Calculated properties

formula & space group & system & functional & remark & result & measured \\
\hline
tetragonal HfRh2Ni & P4/mmm & - & WC & - & electronic DOS in a window of about ±0.2 eV centered on the Fermi energy 1.026 states/eV per atom; mean magnitude of the group velocity on the Fermi surface 3.179 10⁵ m/s & - \\
Sc2FePd & P4/mmm & - & HSE06 & - & calculated energy gap 0.0 eV & - \\
KNaAsH & P3m1 & - & r²SCAN+D3(BJ)-ATM & - & hole eff. mass (directional harmonic avg.) 0.923 mₑ & - \\
Ba3TaN3 & Cmcm & - & SG4 & doubtful: it includes the strain energy of another functional's geometry & heat of formation -0.8 eV atom⁻¹ & - \\
cubic Sc6B2InSn & Fm-3m & - & rSCAN & - & electronic DOS in a window of about ±0.4 eV centered on the Fermi energy 0.556 states/eV per atom & - \\
orthorhombic SnPtO4 & Fdd2 & - & GGA-PBEsol & - & volume per atom 11 A^3/atom & - \\
cubic calcium fluoride & Fm-3m & - & GGA-PBEsol & - & mean high-frequency relative permittivity 2.324; polarization-averaged long-wavelength refractive index 1.524; optical birefringence (extraordinary minus ordinary) 0.000 & electronic permittivity 2.05, refractive index 1.434 (fluorspar, at 589 nm); CaF2 (Fm-3m): size of the birefringence 0.0025 (evaporated film, from columnar microstructure, optic axis normal to film) \\
BeHgS2 & Cm & - & MACE-MPA-0 (machine-learned potential) & - & volume per atom 20 A^3/atom & - \\
orthorhombic CsRbAgSb & Ama2 & +1.5% biaxial strain in the (001) plane & r²SCAN & - & elastic strain energy 1.994 meV/atom; direction-averaged in-plane stress σip (positive for tension) 0.515 GPa & - \\
orthorhombic PZO & Ima2 & - & HSE06 & - & theoretical density 7.489 g/cc; mean NN distance 2.125 Å; cell parameter a 5.526 Å; length of lattice vector b 9.986 Å; cell length c 5.568 Å; mean distance between the zirconium site and the 6 closest atoms 2.106 Å & PbZrO3 (Pbam): density 8.3 g/cm³ \\
monoclinic Cd3Zn2Se4Te & Cm & at 6 GPa & HISS & - & calculated smallest valence-to-conduction band gap at the same k-point 2.173 eV & - \\
cubic MgNi3S4 & P-43m & - & PET-OMat-S (machine-learned potential) & - & min. optical phonon freq. at Γ (imag. as negative) 92.78 cm^-1 & - \\
triclinic IBr3 & P-1 & at 3 GPa & SCAN+rVV10 & - & calculated smallest valence-to-conduction band gap at the same k-point 0.996 eV & - \\
Ta2WAl9 & Fmmm & - & optB88-vdW & - & heat of formation -0.3 eV atom⁻¹ & - \\
triclinic Ag2AlInSeS3 & P1 & - & HSE06 & - & theoretical density 4.632 g/cc; mean NN distance 2.383 Å; cell parameter a 5.860 Å; length of lattice vector b 5.929 Å; cell length c 6.866 Å; mean interatomic distance between indium and its 4 nearest neighbouring atoms 2.505 Å & - \\
Hg4SSe3 & R-3m & - & GGA-PBEsol & - & calculated energy gap 0.0 eV & - \\